Computed values

When an Al_N center in AlN (charge +1, spin 3/2, about C3v symmetry, nucleus: Al with 4 N at 1.88 to 2.12 Å and 4 Al at 2.39 to 2.61 Å, 2.39 Å from the atom with the most spin) is calculated with r2SCAN on HSE06 geometries, the e²qQ/h of ²⁷Al is 8.30 MHz and the Voronoi spin population of the atom is 0.132 electrons.